compound; symmetry; case; theory; result
Sn4RuP4; P1; -; HSE06; "density 5.910 g/cm³; mean distance to the nearest neighbour 2.474 Å; lattice constant a 5.413 Å; lattice constant b 6.134 Å; lattice constant c 6.743 Å; mean distance from Sn to its 4 nearest neighbours 2.578 Å"
monoclinic Bi2O4Sr; C2/m, No. 12; -2% uniaxial strain along [001]; HSE06+D3(BJ); calculated band gap 3.69 eV
cubic AsRhSe; P213, No. 198; -; r2SCAN+D3(BJ); volume 17.5 Å³ per atom
monoclinic Ag3NiPd; P2/m, No. 10; at 4 GPa; MACE-MPA-0 (machine-learned potential); volume 15.6 Å³ per atom
tetragonal BaFNiP; P4/nmm, No. 129; +0.8% biaxial strain in the (001) plane; HSE06; density of states within about 0.2 eV of the Fermi level 0.284 states/eV per atom
tetragonal AlSb2Tl; I-42d, No. 122; on the lattice of AlTlBi2; r²SCAN; "mean distance to the nearest neighbour 2.819 Å; mean distance from the Sb site to its 4 nearest neighbours 2.875 Å"
orthorhombic HfN4Ti2Zr; Pmmm, No. 47; -; PET-MAD-S 1.6 (machine-learned potential); bulk modulus 239 GPa
orthorhombic Ge4SiSn; Imm2, No. 44; at 3 GPa; HSE06; lowest optical phonon at the zone centre (negative if imaginary) 63.23 cm⁻¹